Compound & Space group & System & Method & Remark & Result \\
\hline
BaGe5 & Imma & - & r²SCAN+rVV10 & - & calculated band gap E$_{g}$ 0.0 eV \\
Cs$_{2}$NaInF$_{6}$ & Fm$\bar{3}$m, No. 225 & - & HSE06 & - & calculated band gap E$_{g}$ 7.8 eV \\
sulvanite-type Cu$_{3}$TaSe$_{4}$ & P$\bar{4}$3m, No. 215 & temperature: 300, bands: hse06, doping: 19 & r²SCAN's bands fitted to HSE06's (without spin-orbit coupling) & - & HSE06 bandgap used in the calculation (negative if the bands overlap) 2.53 eV \\
FeZrSe & F-43m & - & r²SCAN & - & magnetic moment per atom 0.0 μ_B/atom \\
H$_{5}$O$_{2}$F & P2$_{1}$2$_{1}$2, No. 18 & - & r²SCAN & - & magnetic moment per atom 0.0 μ_B/atom \\
La4RuCuI2 & R-3m & - & r²SCAN & - & magnetic moment per atom 0.2 μ_B/atom \\
NaLi$_{2}$Br$_{3}$ & Cmc2$_{1}$, No. 36 & - & PBEsol, harmonic & - & lowest Γ-point optical phonon frequency (PBEsol, negative if imaginary) 38 cm-1; highest zone-centre vibrational frequency in PBEsol neglecting LO–TO splitting 335 cm-1; minimum phonon wavenumber over wave vectors that double the unit cell (DFT-PBEsol, negative when imaginary) 13 cm-1; PBEsol minimum phonon frequency ω$_{min}$ (negative if imaginary, otherwise set to 0) 0 cm-1; highest phonon frequency calculated with PBEsol 366 cm-1; average phonon frequency (PBEsol) 161 cm-1 \\
CrSI & F$\bar{4}$3m, No. 216 & - & r²SCAN+rVV10 & - & formation energy from the elements -0.8 eV per atom \\
NaZnPO$_{4}$ & I$\bar{4}$, No. 82 & - & PBEsol & - & largest longitudinal piezoelectric stress constant 0.70 C m⁻²; maximum longitudinal piezoelectric strain coefficient d 21.5 pC/N; maximum longitudinal piezoelectric voltage coefficient 258.5 mV m/N; max. piezoelectric d$_{shear}$ over all cuts 91.8 pC/N; hydrostatic piezoelectric strain constant 0.0 pC/N; maximum thickness-extensional electromechanical coupling coefficient k_t² 10.2 % \\
HgSi$_{2}$O$_{4}$ & Imma, No. 74 & - & HSE06 & - & calculated E$_{g}$ (direct) 3.62 eV \\
LaRu$_{2}$Ge$_{2}$ & I4/mmm, No. 139 & - & r²SCAN & - & formation energy from the elements -0.7 eV per atom \\
LaIn$_{2}$I$_{5}$ & Amm2, No. 38 & - & r²SCAN+rVV10 & - & atomic volume 39 A^3/atom \\
Bi$_{2}$Hg$_{3}$Se$_{2}$Cl$_{8}$ & C2/m, No. 12 & - & HSE06 & - & calculated band gap E$_{g}$ 4.1 eV \\
ScNbMo2Ga & P4/nmm & - & r²SCAN & - & formation energy from the elements -0.2 eV per atom \\
Sr$_{2}$AsI & R$\bar{3}$m, No. 166 & - & HSE06 & - & calculated band gap E$_{g}$ 2.1 eV \\
LuNbN$_{2}$ & P6$_{3}$/mmc, No. 194 & - & r²SCAN+rVV10 with independent particles and HSE06's gap, where absorption reaches 1 per μm & by direct transitions alone, 0.08 eV above the indirect gap & photon energy at which the absorption coefficient reaches 1 μm⁻¹ 0.74 eV \\